compound  system  theory  effective volume of one added carbon atom [Å³]  total magnetic moment of the cell with one extra C atom relative to the pristine cell [μB]
AlB2-type ZrB₂  C interstitial  r²SCAN  11.0  0.00